Computed values

We ran HSE06 on nitrogen on the oxygen site (NO) in HfO<sub>2</sub> (Pbcn) (1 in 16) and found that its calculated widest gap in the density of states around E<sub>F</sub> is 2.833 eV, its calculated energy of the lowest unoccupied state relative to the highest occupied state is 2.763 eV, its total magnetization of the cell is 1 Bohr magnetons and its maximum atom-resolved spin moment is 0.706 Bohr magnetons. Measurements on undoped HfO2 (phase not stated) find a band gap of 5.8 eV. When Mg<sub>2</sub>AuAl (Fmmm) is calculated with PBEsol (remark: doubtful: it relaxed to a cell whose proportions differ from the given one's by over 8%), the volume is 17.7 A^3/atom. When Cu<sub>3</sub>NiSe<sub>4</sub> (P-43m) is calculated with TM, the N(E) within ~0.4 eV of E<sub>F</sub> is 0.818 states/eV per atom. When Ge<sub>3</sub>N<sub>4</sub> (P31c) is calculated with LDA (remark: doubtful: it includes the strain energy of another functional's geometry), the heat of formation is -0.33 eV per atom. In the lab, Ge3N4 (phase not stated) shows a formation enthalpy of -0.0973 eV/atom (298 K). We ran SevenNet-0 (machine-learned potential) on germanium on the silicon site (Ge<sub>Si</sub>) (next to 3 Si, 5 Ta and 2 V) in Ta<sub>4</sub>V<sub>2</sub>Si<sub>5</sub> (C2/c) (1 in 20) and found that its substitution energy is 0.40 eV. We ran r²SCAN on the (110) surface of CuGeP2 (I-42d) (5.6 Å film) and found that its work function Φ is 5.35 eV. We ran r²SCAN on In<sub>2</sub>Ga<sub>4</sub>As<sub>3</sub>Sb<sub>3</sub> (P31m) and found that its lattice parameter a is 7.387 Å and its unit cell dimension c is 7.023 Å. When CrPO5 (Cc) is calculated with r²SCAN, the maximum atom-resolved spin moment is 0.884 Bohr magnetons. When iodine on the tellurium site (ITe) (site 2 of 3) in Cd<sub>2</sub>ZnTe<sub>3</sub> (Cc) (1 in 18) is calculated with BLYP, the calculated widest gap in the density of states around E<sub>F</sub> is 0.755 eV and the calculated energy of the lowest unoccupied state relative to the highest occupied state is 0.000 eV. We ran WC on YWC<sub>2</sub> (Pnma) and found that its N(E) within ~0.4 eV of E<sub>F</sub> is 0.328 states/eV per atom. When the (010) surface of In<sub>2</sub>HfSiO<sub>7</sub> (Cm) (4.4 Å film) is calculated with HSE06, the calculated E<sub>g</sub> (direct) is 3.689 eV. When the (10-10) surface of Au2AgZn (R-3m) (8.4 Å film) is calculated with vdW-DF-cx (remark: doubtful: the cells may differ in a second way, such as a distortion that only some of them made, so their differences needn't come from the stated change), the N(E) within ~0.2 eV of E<sub>F</sub> is 0.273 states/eV per atom. We ran r2SCAN+D3(BJ) on Cu substituting for Hg in HgAt2 (P42/nmc) (1 in 8) and found that its lattice parameter a is 4.460 Å, its unit cell dimension c is 12.80 Å, its average bond length at the dopant site (4 nearest neighbors) is 2.671 Å and its ΔV<sub>atom</sub>/V<sub>atom</sub> is -3.047 %. We ran PET-OMAD-S (machine-learned potential) on Nb<sub>3</sub>CN<sub>2</sub> (P-62m) and found that its arithmetic mean of the Voigt and Reuss shear moduli is 175.4 GPa, its Hill Young's modulus E<sub>H</sub> is 437.4 GPa, its single-crystal elastic constant C11 is 496.1 GPa, its single-crystal elastic constant C12 is 163.8 GPa, its single-crystal elastic constant C13 is 152.7 GPa and its single-crystal elastic constant C33 is 683.7 GPa. When Li<sub>2</sub>ZnSi (F-43m) is calculated with HSE06, the calculated bandgap is 0.56 eV. We ran HSE06 on SrNiSiN (P4/nmm) and found that its N(E) within ~0.4 eV of E<sub>F</sub> is 0.229 states/eV per atom. We ran TASK on a neutral sulfur vacancy (VS) (site 5 of 5) in a sheet of WMo<sub>2</sub>S<sub>5</sub>Te (27-atom cell) (remark: doubtful) and found that its CBM depth below vacuum is 3.98 eV. When carbon on the selenium site (CSe) in Zr<sub>3</sub>Se<sub>2</sub> (I4/mmm) (6.25% C) is calculated with LDA, the N(E) within ~0.4 eV of E<sub>F</sub> is 0.617 states/eV per atom. We ran r²SCAN on the (010) surface of CoPt<sub>2</sub>Cu<sub>4</sub> (Immm) (3.6 Å film) and found that its surface energy γ is 1.86 J m⁻². We ran r2SCAN+D3(BJ) on a neutral indium vacancy (VIn) in Hf<sub>6</sub>PtIn<sub>2</sub> (P-62m) (27-atom cell) and found that its N(E) within ~0.4 eV of E<sub>F</sub> is 0.836 states/eV per atom. When In4GaAlSb6 (P3m1) is calculated with PBEsol, the heat of formation is -0.07 eV per atom. When Hg<sub>3</sub>Zn<sub>3</sub>Se<sub>2</sub>S<sub>2</sub>Te<sub>2</sub> (Cm) is calculated with Stillinger-Weber (force field), the bulk modulus B<sub>0</sub> is 65 GPa. When ZrGe<sub>2</sub>O<sub>6</sub> (P-31m) is calculated with LDA (remark: doubtful), the electron band mass is 0.83 m_0. We ran HSE06 on ordered Mg<sub>0.375</sub>Zn<sub>0.625</sub>O (Pm) and found that its calculated bandgap is 3.01 eV. When the (010) surface of BaNiGe (Pnma) (4.2 Å film) is calculated with HSE06, the calculated bandgap is 0.58 eV. When a neutral sulfur vacancy (VS) (site 2 of 4) in ordered In<sub>0.25</sub>Ga<sub>0.75</sub>S (R3m) (32-atom cell) is calculated with HSE06+D3(BJ), the calculated widest gap in the density of states around E<sub>F</sub> is 1.330 eV and the calculated energy of the lowest unoccupied state relative to the highest occupied state is 1.330 eV. We ran AM05 on a neutral Co vacancy in CoPdSi4 (R-3m) (24-atom cell) and found that its N(E) within ~0.4 eV of E<sub>F</sub> is 0.262 states/eV per atom. When antimony on the tin site (Sb<sub>Sn</sub>) (6-fold site) in YV<sub>6</sub>Sn<sub>6</sub> (P6/mmm) (1 in 18) is calculated with LDA (remark: doubtful: it includes the strain energy of another functional's geometry), the substitution energy is -0.29 eV. When a neutral N vacancy (next to 2 Hf and 4 Ti) in HfTi4C2N3 (C2/m) (30-atom cell) is calculated with rev-vdW-DF2, the N(E) within ~0.4 eV of E<sub>F</sub> is 0.330 states/eV per atom. When La<sub>3</sub>NiAl<sub>5</sub> (P31m) is calculated with HSE06, the N(E) within ~0.4 eV of E<sub>F</sub> is 0.430 states/eV per atom. We ran PBEsol on Si substituting for Ge (site 1 of 3) in Ca2Zn3GaGe4 (C222) (1 in 12) and found that its N(E) within ~0.4 eV of E<sub>F</sub> is 0.238 states/eV per atom. When NbMoF<sub>6</sub> (P4/mmm) is calculated with r²SCAN, the calculated bandgap is 0.00 eV.